Calculated properties

Task: estimate the r²SCAN result for Sr4Te3S (Pm-3m).
Answer: directionally averaged hole effective mass (harmonic mean) 0.410 m₀, VRH shear modulus G 24.54 GPa, modulus of elasticity (Hill average) 60.50 GPa, frequency of the highest optical mode at Γ in the computed cell 145.8 cm^-1, alloy formation enthalpy from the Fm-3m parent compounds SrTe and SrS 71.78 meV/atom and Hill-averaged Poisson ratio 0.233

Task: estimate the PBEsol+D3(BJ) result for Mg2HgZnTe4 (#5).
Answer: directionally averaged hole effective mass (harmonic mean) 0.280 m₀

Task: estimate the AM05 result for TlSrI3 (#63).
Answer: directionally averaged hole effective mass (harmonic mean) 2.314 m₀

Task: estimate the LDA result for In4AlGa3N8 (#6).
Answer: directionally averaged hole effective mass (harmonic mean) 0.316 m₀ and alloy formation enthalpy from the Pm parent compounds InGaN2 and InAlN2 -3.544 meV/atom

Task: estimate the r²SCAN result for HfTi2SnO8 (P3m1).
Answer: directionally averaged hole effective mass (harmonic mean) 1.624 m₀

Task: estimate the r²SCAN result for Zr3Si3N8 (#6) (remark: doubtful).
Answer: directionally averaged hole effective mass (harmonic mean) 1.494 m₀

Q: What does rev-vdW-DF2 give for CsSrBrCl2 (#99) (remark: doubtful)?
A: The directionally averaged hole effective mass (harmonic mean) is 1.998 m₀.

Task: estimate the PBE+D3(BJ) result for an ultrathin sheet of PbGeAs2 (#8) (1-layer-thick film).
Answer: directionally averaged hole effective mass (harmonic mean) 0.309 m₀

Task: estimate the PBEsol result for Sn4S5Se3 (#160) (remark: doubtful).
Answer: directionally averaged hole effective mass (harmonic mean) 0.660 m₀

Task: estimate the PBEsol result for an ultrathin sheet of HfZrO4.
Answer: directionally averaged hole effective mass (harmonic mean) 1.708 m₀

Task: estimate the PBEsol result for LiAgNb2N3F3 (#5) (remark: doubtful).
Answer: directionally averaged hole effective mass (harmonic mean) 0.701 m₀

Task: estimate the TPSS result for Hf6SnSiO16 (#12).
Answer: directionally averaged hole effective mass (harmonic mean) 2.414 m₀